Computed values

Q: What does HSE06 give for a defect pair of Zn on the Ga site and a Sn substitutional on In in InGaZnO4 [P2/m] (Ga and Zn ordered in rows, charge +1, spin 1/2, on the In site with 6 O at a mean 2.19 Å, about Cs symmetry, nucleus: O with 1 Zn at 2.00 Å and 3 In at 2.16 to 2.17 Å, 2.89 Å from the atom with the most spin, mean of 2 alike)?
A: The isotropic part of the ¹⁷O hyperfine tensor is -2.99 MHz, the oxygen-17 anisotropic hyperfine constant b, defined by A∥ = a + 2b is -4.97 MHz, the integrated spin magnetization in the atom's Voronoi volume is 0.026 electrons, the s-orbital spin population in the atom's PAW sphere is 0.001 electrons and the N_p↑ − N_p↓ in the atom's PAW sphere is 0.025 electrons.

Task: estimate the HSE06 result for a defect pair of an interstitial F atom and a C substitutional on O in m-HfO2 (charge 0, spin 1/2, on the O site with 3 Hf at a mean 2.08 Å, about C1 symmetry, nucleus: O with 4 Hf at 2.11 to 2.26 Å, 2.95 Å from the atom with the most spin) (remark: a lower, rearranged state exists).
Answer: isotropic part of the ¹⁷O hyperfine tensor -11.5 MHz, oxygen-17 anisotropic hyperfine constant b, defined by A∥ = a + 2b -2.63 MHz, C_Q(¹⁷O) -0.91 MHz, η_Q 0.41, integrated spin magnetization in the atom's Voronoi volume 0.023 electrons and s-orbital spin population in the atom's PAW sphere 0.001 electrons